{"formula": "reaction Al(C2H5)2(acac)* → Al(C2H5)(acac)* + C2H5* on Al/Sc-terminated Al3Sc(111)", "case": "acac: acetylacetonate", "xc": "harmonic transition-state theory on RPBE//rev-vdW-DF2", "log10 of the reverse rate constant in s⁻¹ at 300 °C, per site at unit coverages": 0.9, "log10 of the probability of reaction per surface impingement from the gas at 300 °C": -24.0}
{"formula": "the gas-phase dissociative ionization e⁻ + MgClBr → MgCl + Br⁺ + 2 e⁻", "xc": "ωB97M-V//ωB97X-D3(BJ)", "remark": "not checked against measurements", "0 K thermochemical limit for the reaction [eV]": 15.82}
{"formula": "gaseous Co(EtCp)H", "case": "name: (ethylcyclopentadienyl)hydridocobalt", "xc": "binary-encounter-Bethe (BEB) theory on Hartree-Fock orbitals with an ωB97M-V threshold", "remark": "not checked against measurements; its ionization threshold is unsure; Hartree-Fock's electronic state may differ from DFT's", "10 eV total electron ionisation (EI) cross-section [Å²]": 0.454, "12 eV total electron ionisation (EI) cross-section [Å²]": 1.38, "15 eV total electron ionisation (EI) cross-section [Å²]": 3.05, "20 eV total electron ionisation (EI) cross-section [Å²]": 6.78, "30 eV total electron ionisation (EI) cross-section [Å²]": 12.5, "50 eV total electron ionisation (EI) cross-section [Å²]": 17.4}
{"formula": "tantalum atom replacing molybdenum in a free-standing 2H-MoS2 monolayer", "xc": "dielectric-dependent range-separated hybrid r²SCAN", "ground-state charge for electron chemical potential at midgap [e]": -1, "most positive stable charge state [e]": 1, "most negative thermodynamically stable charge [e]": -1}
{"formula": "HfO2", "sg": "Pca21", "case": "Y on Hf's site, net spin 2 μB at charge +1 and 1 μB at charge 0", "xc": "r2SCAN", "remark": "the same atoms are lower as another defect; one charge would lose its carrier to a band; from an extrapolated curve; such values missed their lab check", "Franck–Condon energy E_FC in final charge state +1, from the ground-state geometry of initial charge state 0 [eV]": 0.58, "S (q = +1, from the q = 0 geometry)": 18}
{"formula": "freestanding (111)-oriented Hf0.5Zr0.5O2 thin film 5 cation layers thick, cut from the ferroelectric orthorhombic Pca2_1 phase", "case": "polarization along c, alternating Hf and Zr planes, 2 O per 45 Å² cell on each surface replaced by 2 F each", "xc": "LDA on r²SCAN+rVV10 geometries", "remark": "not checked against measurements", "parent bulk phase energy with the monoclinic (P21/c) bulk set to zero [meV per cation]": 43.3, "E_vac at the face with positive polarisation charge referenced to E_vac at the face with negative polarisation charge [eV]": -2.88}
{"formula": "a free-standing (-111) film of 5 cation layers cut from monoclinic (P21/c) ZrO2", "case": "at -1.5% biaxial strain, bare", "xc": "r²SCAN+rVV10", "remark": "not checked against measurements", "average bond length d_avg of surface O coordinated to 2 metal atoms [Å]": 1.97, "mean Bader charge of 2-coordinate oxygen at the surface [e]": -1.21, "average bond length d_avg of surface O coordinated to 3 metal atoms [Å]": 2.13, "mean Bader charge of 3-coordinate oxygen at the surface [e]": -1.33, "average bond length d_avg of surface O coordinated to 4 metal atoms [Å]": 2.19, "mean Bader charge of 4-coordinate oxygen at the surface [e]": -1.36}
{"formula": "Al3Zr", "sg": "I4/mmm", "case": "stoichiometric crystal, D023 structure", "xc": "RPBE + transition-state theory with r²SCAN vibrations", "remark": "the same calculation in r2SCAN missed its lab check on diffusion in compounds; a lower path may exist", "E_a of the formula-unit net-transport diffusivity (not tracer) at 300 °C, ⊥ c [eV]": 3.89, "log10 of the mass-transport (not tracer) diffusion coefficient of whole formula units in cm²/s at 100 °C in the basal plane": -52.9, "log10 of the mass-transport (not tracer) diffusion coefficient of whole formula units in cm²/s at 300 °C in the basal plane": -34.6, "log10 of the mass-transport (not tracer) diffusion coefficient of whole formula units in cm²/s at 400 °C in the basal plane": -29.5}
{"formula": "an isolated pair of neutral Cd and Pt atoms", "case": "lowest electronic state found, classical scattering by the repulsive part of the potential, by centre-of-mass energy", "xc": "scalar-relativistic MP2", "remark": "not checked against measurements; less sure, as one determinant describes the pair poorly", "elastic momentum-transfer cross section Q_m at 100 eV [Å²]": 5.56, "elastic momentum-transfer cross section Q_m at 300 eV [Å²]": 3.66}
{"formula": "layered hexagonal (held flat) ZnO with Be on 33.3% of the cation sites", "case": "stress-free, one quasi-random Zn32Be16O48 cell", "xc": "HSE06 on r²SCAN+rVV10 geometries", "remark": "this method missed its lab check", "theoretical VBM–CBM gap (counting any defect levels) [eV]": 3.63}
{"formula": "[Ru(C10H12N2O8)(H2O)]⁻ dissolved in water", "case": "octahedral, doublet, ligand bound by 2 amine N and 3 carboxyl O; ligand, in any protonation state: ethylenediaminetetraacetate", "xc": "ωB97M-V/SMD//B3LYP-D4 with no outer waters", "HOMO eigenvalue [eV]": -8.968, "ε_LUMO (orbital may be diffuse) [eV]": -0.774, "implicit solvation energy [kJ mol⁻¹]": -341.0, "dipole moment about the center of mass [D]": 15.97}
{"formula": "α-cristobalite SiO2(101) surface with 4.9 single silanol groups per nm²", "case": "band of the O-H stretch of hydrogen-bonded OH bonded to Si (the lower in wavenumber of 2 such; one mode per cell) at the reacting site after the step O-H* + SiMe2(NMe2)2 → O-SiMe(NMe2)2* + CH4, 1.6 nm² per periodic cell", "xc": "rev-vdW-DF2", "remark": "such values missed their lab check in r2SCAN+rVV10; the product may have lower forms", "ω_harm [cm^-1]": 2523}
{"formula": "transition state of the gas-phase silylation Ir(acac)(cod) + SiH4 → Ir(SiH3)(cod) + Hacac", "case": "singlet path, step 1 of 2; Hacac: acetylacetone (enol), acac: acetylacetonate, cod: 1,5-cyclooctadiene", "xc": "ωB97X-D3(BJ)", "Ir–O separation for the bond that undergoes scission in the reaction [Å]": 2.06, "bond order (Mayer) of the Ir–O bond broken on going from reactants to products": 0.80, "H–Si separation for the bond that undergoes scission in the reaction [Å]": 1.51, "bond order (Mayer) of the H–Si bond broken on going from reactants to products": 0.80, "Ir-Si internuclear distance for the bond formed in going from reactants to products [Å]": 2.86, "Mayer bond index of the Ir-Si bond that the reaction creates": 0.27}
{"formula": "Ir self-adatom on Ir(111) with 25 at.% Mg in the outermost layer", "xc": "r²SCAN+rVV10", "remark": "the added element's arrangement is assumed", "shortest adatom–Ir bond length at the saddle point of the hop with the lowest activation energy [Å]": 2.33, "height above the topmost atom of the clean surface at the saddle point of the lowest-barrier hop [Å]": 1.42, "Bader charge in the transition state (TS) of the easiest hop [e]": -0.43, "magnitude of the Hirshfeld atomic spin population N↑ − N↓ of the adatom at the easiest hop's saddle point [Bohr magnetons]": 0.97}
{"formula": "Si(001)-2×1 with all other surface sites capped by H", "case": "band of the wag of SbH2 bonded to Ge (one mode per cell) at the reacting site after the step SbH3(g) → SbH2* + H* (at the two atoms of one dimer (bare Ge and bare Ge)), 2.4 nm² per periodic cell", "xc": "rev-vdW-DF2", "remark": "not checked against measurements; the product may have lower forms", "IR band intensity per simulation cell (electric field along the surface normal) [km/mol]": 13}
{"formula": "gaseous Ru(EtCp)Me(CO)", "case": "name: carbonyl(ethylcyclopentadienyl)(methyl)ruthenium", "xc": "binary-encounter-Bethe (BEB) theory on Hartree-Fock orbitals with an ωB97M-V threshold", "remark": "not checked against measurements; Hartree-Fock's electronic state may differ from DFT's", "rate coefficient for ionization by electron impact (Maxwell–Boltzmann distribution, k_BT_e = 2 eV) [m³/s]": 1e-15, "rate coefficient for ionization by electron impact (Maxwell–Boltzmann distribution, k_BT_e = 3 eV) [m³/s]": 6.5e-15, "rate coefficient for ionization by electron impact (Maxwell–Boltzmann distribution, k_BT_e = 5 eV) [m³/s]": 3.7e-14, "rate coefficient for ionization by electron impact (Maxwell–Boltzmann distribution, k_BT_e = 10 eV) [m³/s]": 1.8e-13}
{"formula": "monoclinic (P21/c) HfO2 with Y on 12.5% of the cation sites and compensating vacancies on 3.12% of the O sites", "case": "clamped to the polar phase's (111) plane at +2% biaxial strain, in its own lowest orientation, one quasi-random Hf28Y4O62 cell", "xc": "r²SCAN+rVV10", "average Z*_Born(Y) [e]": 3.94, "average Z*_Born(Hf) [e]": 5.08, "average Z*_Born(O) [e]": -2.55}
{"formula": "e + SnF2I → F + SnFI+ + 2e (dissociative ionization, gas phase)", "xc": "CCSD(T)//ωB97X-D3(BJ)", "remark": "not checked against measurements", "0 K thermochemical limit for the reaction [eV]": 12.15}
{"formula": "amorphous In-Ga oxide (In:Ga = 1:1)", "case": "Ga atom (with a share of the trapped electrons; neighbours O at 1.86, 1.90, 2.01 and 2.18 Å; nearest metal In at 2.65 Å; 1.58 Å from the defect) at an O vacancy (charge 0; the missing O was bonded to 1 In and 3 Ga; nearest metals In at 1.5 Å, Ga at 1.6 Å, Ga at 2.7 Å, Ga at 2.7 Å and Ga at 3.1 Å)", "xc": "r2SCAN", "remark": "not checked against measurements; a learned potential made the glass; includes a lasting rearrangement of the glass; with the core hole its sign may differ", "Ga 1s binding energy shift without final-state effects, relative to the Ga average in the defect-free film [eV]": 0.15, "initial-state contribution to the Ga 1s binding energy shift, referenced to the same atom with no defect present [eV]": 0.17}
{"formula": "Ag + Ir system (two neutral atoms in free space)", "case": "lowest-lying state found, central collision (b = 0), energy in the centre-of-mass frame", "xc": "scalar-relativistic LDA", "remark": "not checked against measurements", "minimum interatomic separation R_min in a collision at 300 eV [Å]": 0.972, "minimum interatomic separation R_min in a collision at 1000 eV [Å]": 0.739, "minimum interatomic separation R_min in a collision at 3000 eV [Å]": 0.544}
{"formula": "decomposition of surface-bound CH3CH2CH to surface-bound CH3CH2C and hydrogen adatom on Rh(211)", "xc": "harmonic transition-state theory on r²SCAN+rVV10//rev-vdW-DF2", "remark": "the same calculation in rev-vdW-DF2 missed its lab check on barriers; the slab's lower magnetic state isn't used", "log₁₀ of the forward rate constant k_f (s⁻¹) at 200 °C": 12.0, "log₁₀ of the forward rate constant k_f (s⁻¹) at 300 °C": 12.2, "log₁₀ of the forward rate constant k_f (s⁻¹) at 400 °C": 12.3, "log10 of the reverse rate constant in s⁻¹ at 300 °C, per site at unit coverages": 5.4}
{"formula": "Mo (110), bare", "case": "tetrakis(dimethylamido)hafnium adsorbed on a full inhibitor layer of butanal (bound by butanal → C4H7O* + ½ H2; 5.9 per nm²), less one molecule per cell,, lateral cell area 1.54 nm², under 10 Pa of gas", "xc": "transition-state theory on rev-vdW-DF2//r²SCAN+rVV10", "remark": "not checked against measurements; with estimated vibrations", "log10 θ_eq of the intact molecule at 250 °C, neglecting reactions": -10.0}
{"formula": "bare TiN(100)", "case": "surface Ti atom (bonded to 5 N, and to Cl of the adsorbate; level with the adsorbate-free surface's top heavy atom; one of 4 alike) beside intact adsorbed ZrCl4, coverage 0.86 per nm²", "xc": "RPBE ΔSCF on r²SCAN+rVV10 geometries", "remark": "its lab check passed, but had no case like this; its calibration, in a metal, may not carry over", "Ti 2p3/2 BE (vs. E_F, one-point calibration to experiment) [eV]": 454.82}
{"formula": "atomic chlorine adsorbed as a layer on Si-terminated Mo5Si3(110)", "case": "slab cell with a surface area of 1.01 nm²", "xc": "rev-vdW-DF2", "remark": "not checked against measurements", "average formation energy per adsorbate with respect to Cl2 gas, 9.0 adsorbates/nm² [eV]": -1.85, "average formation energy per adsorbate with respect to Cl2 gas, 9.9 adsorbates/nm² [eV]": -1.70}